Calculated properties

Au2La6O in P21/c, monoclinic; r2SCAN; mean Bader basin volume (La): 29.7 Å³; mean Bader basin volume (Au): 36.1 Å³; mean Bader basin volume (O): 13.6 Å³
HgAg2IBr3 in Cm, monoclinic; r²SCAN+rVV10; mean Bader basin volume (Ag): 20.0 Å³; mean Bader basin volume (Hg): 22.9 Å³; mean Bader basin volume (I): 38.8 Å³; mean Bader basin volume (Br): 31.8 Å³
Tl5PS4Br2 in Amm2, orthorhombic; r²SCAN+rVV10; mean Bader basin volume (Tl): 32.1 Å³; mean Bader basin volume (P): 10.5 Å³; mean Bader basin volume (S): 29.2 Å³; mean Bader basin volume (Br): 35.0 Å³
Ca8Au2Zn in Cm; r2SCAN; mean Bader basin volume (Ca): 21.2 Å³; mean Bader basin volume (Au): 62.5 Å³; mean Bader basin volume (Zn): 63.0 Å³
ScAu2Sb in P4/mmm; r2SCAN; mean Bader basin volume (Sc): 11.2 Å³; mean Bader basin volume (Au): 22.1 Å³; mean Bader basin volume (Sb): 24.2 Å³
ZnMg3CsAs3 in Pmm2, orthorhombic; r²SCAN+rVV10; mean Bader basin volume (Cs): 38.5 Å³; mean Bader basin volume (Mg): 6.7 Å³; mean Bader basin volume (Zn): 17.8 Å³; mean Bader basin volume (As): 42.5 Å³
LaZn2Si2 in P4/mmm; r2SCAN; mean Bader basin volume (La): 21.6 Å³; mean Bader basin volume (Zn): 16.0 Å³; mean Bader basin volume (Si): 20.0 Å³
MnNi2Cu in P4/mmm; r2SCAN; mean Bader basin volume (Mn): 10.3 Å³; mean Bader basin volume (Ni): 11.9 Å³; mean Bader basin volume (Cu): 11.6 Å³
Bi3Pr5 in P63/mcm, hexagonal; r²SCAN+rVV10; mean Bader basin volume (Pr): 27.4 Å³; mean Bader basin volume (Bi): 40.8 Å³
Tl5Sr4Ba in P4/mmm, tetragonal; r2SCAN; mean Bader basin volume (Ba): 30.9 Å³; mean Bader basin volume (Sr): 22.3 Å³; mean Bader basin volume (Tl): 46.2 Å³
SnNi9Fe2 in P4/mmm, tetragonal; r2SCAN; mean Bader basin volume (Fe): 10.2 Å³; mean Bader basin volume (Ni): 11.4 Å³; mean Bader basin volume (Sn): 14.7 Å³
Cs5NaAs2 in P63/mmc; r²SCAN+rVV10; mean Bader basin volume (Cs): 45.0 Å³; mean Bader basin volume (Na): 13.9 Å³; mean Bader basin volume (As): 61.5 Å³